Simulation summary

DFT-PBE gives the (001) surface of orthorhombic PdGe (6.2 Å slab) a work function of 4.07 eV.
DFT-PBEsol predicts that the (100) surface of ordered Sn₀.₆Ge₀.₄ (P4/mbm) (12.0 Å slab) has a work function of 4.17 eV.
DFT-PBEsol predicts that the (100) surface of PtNiAl₂ (P2₁) (9.5 Å slab) has a work function of 4.59 eV.
DFT-PBEsol gives the (100) surface of ZrNiSi2 (Pmn21) (7.7 Å film) a work function of 4.07 eV.
r²SCAN+rVV10 gives a 2D form of PdTa₂S₂Se₄ (remark: doubtful) a work function of 5.42 eV.
DFT-PBEsol predicts that the (112̄0) surface of LiFeN (P6₃mc) (8.8 Å slab) (remark: doubtful) has a work function of 3.61 eV.
DFT-r2SCAN gives the (101̄0) surface of PdNi₂ (P3̄m1) (11.4 Å slab) a work function of 4.72 eV.
DFT-PBEsol gives the (001) surface of PtGe2 (Pnnm) (5.8 Å film) a work function of 4.69 eV.
DFT-PBE predicts that the (100) surface of Mn2Al5 (P4/mbm) (8.8 Å film) has a work function of 4.11 eV.
DFT-PBEsol predicts that the (010) surface of PdSeS (P2₁/c) (8.6 Å slab) has a work function of 4.80 eV.
DFT-PBE gives a slab cut parallel to the (111) plane of NiSi₂ (~9 Å thick, outermost Si replaced by Pt) a work function of 5.07 eV.
DFT-PBEsol gives the (010) surface of ordered Hf₀.₅Ti₀.₅Si (P2₁/m) (7.4 Å slab) a work function of 3.83 eV.
DFT-PBEsol gives a 2D form of WMoSe₂Te₂ (Pmn2₁) (2 layers thick) (remark: doubtful) a work function of 4.47 eV.
vdW-DF-C09 gives the (001) surface of MnP-type NiSi (5.6 Å slab) a work function of 4.25 eV. Experiment gives NiSi (Pnma) a work function of 4.82 eV.
PBE+D3(BJ) gives the (112̄0) surface of AgAl (P6̄m2) (6.0 Å slab) a work function of 4.06 eV.
vdW-DF-C09 predicts that the (112̄0) surface of HfMoN₂ (P6̄m2) (7.4 Å slab) has a work function of 3.75 eV.